Computed values

PET-OMat-S (machine-learned potential) predicts that Ta2CP [P4/mmm] has an E_mix (ref. TaC and TaP, both Fm-3m) of 329.2 meV/atom. PBE+rVV10L gives Ta4C3P [Pm-3m] (remark: doubtful: it includes the strain energy of another functional's geometry) an E_mix (ref. TaC and TaP, both Fm-3m) of 281.8 meV/atom.